Crystal	Symmetry	Functional	Remark	Result
ZnV2O4	P1, No. 1	r2SCAN+U shifted to the HSE06 gap	-	principal refractive index at 589 nm (axis inclined 45° to c) 2.23; refractive index at 589 nm in a direction 54° from the a axis 2.25; refractive index at 589 nm in a direction 37° from the a axis 2.34
Rb2FeSe2	Ibam, No. 72	r2SCAN+rVV10	-	average volume per atom 31.1 Å3/atom
Nb2RhZn	P4/mmm, No. 123	r2SCAN	-	mean Bader effective charge QB of Nb 0.75 e; mean Bader effective charge QB of Rh -1.18 e; mean Bader effective charge QB of Zn -0.33 e
CsLiCeO3	Cmcm, No. 63	r2SCAN	-	E_form -2.73 eV per atom
Zr2(AsO4)2(SO4)	Cc, No. 9	r2SCAN shifted to the HSE06 gap	-	refractive index at 589 nm in a direction 52° from the a axis 1.66; principal refractive index at 589 nm (axis inclined 17° to c) 1.68; refractive index along the b axis at 589 nm 1.68
Hf8MoPt2	C2/m, No. 12	r2SCAN	-	number of electrons in occupied 5d states per Hf atom 3.0; centre of gravity of the occupied Hf 5d states with respect to the Fermi energy -1.96 eV; number of electrons in occupied 4d states per Mo atom 5.6; centre of gravity of the occupied Mo 4d states with respect to the Fermi energy -1.63 eV; number of electrons in occupied 5d states per Pt atom 8.7; centre of gravity of the occupied Pt 5d states with respect to the Fermi energy -4.45 eV
WRh5	Cmmm, No. 65	r2SCAN	-	ε2 at 3 eV excluding the intraband (Drude) term 26; ε2 at 5 eV excluding the intraband (Drude) term 6.7
Co3Zn2	R-3m	r2SCAN	-	average Bader volume of Co 11.7 Å^3; average Bader volume of Zn 11.8 Å^3
Mg2Ni2Ge3	C2/m, No. 12	r2SCAN	-	number of electrons in occupied 3d states per Ni atom 9.0; centre of gravity of the occupied Ni 3d states with respect to the Fermi energy -2.51 eV; number of electrons in occupied 4s states per Ge atom 1.5; centre of gravity of the occupied Ge 4s states with respect to the Fermi energy -9.24 eV; number of electrons in occupied 4p states per Ge atom 3.2; centre of gravity of the occupied Ge 4p states with respect to the Fermi energy -4.23 eV
CaPtIn6	P4/mmm	r2SCAN	-	width of the hyperbolic frequency range 0.00 eV; avg. Im ε_inter for λ from 800 to 2500 nm 33
NaZnRhF6	P-31c	HSE06	-	theoretical energy gap 4.71 eV
BaLaSe2	R-3m	r2SCAN+rVV10	-	ε2 at 3 eV excluding the intraband (Drude) term 0.34; ε2 at 5 eV excluding the intraband (Drude) term 6.6
C10H11ClN2OS	P-1, No. 2	r2SCAN+rVV10 shifted to the HSE06 gap	-	index of refraction at 38° to the b-axis for a wavelength of 589 nm 1.72; principal refractive index at 589 nm (axis inclined 48° to c) 1.81; refractive index at 589 nm in a direction 44° from the a axis 1.91
Ba2(CN2)F2	P-3m1, No. 164	r2SCAN	elastically unstable	single-crystal elastic constant C11 80.5 GPa; single-crystal elastic constant C12 38.8 GPa; single-crystal elastic constant C13 41.6 GPa; single-crystal elastic constant C33 88.3 GPa; single-crystal elastic constant C44 -1.1 GPa; single-crystal elastic constant C14 -0.3 GPa
Ba4UTi3O12	I4/mmm, No. 139	HSE06	-	magnitude of the largest U magnetic moment within atomic spheres 0.86 μ_B; magnitude of the largest Ti magnetic moment within atomic spheres 0.63 μ_B
Sr6Si2O	P21/c, No. 14	r2SCAN	-	NN Sr–O separation 2.59 Å; NN Sr–Si separation 3.15 Å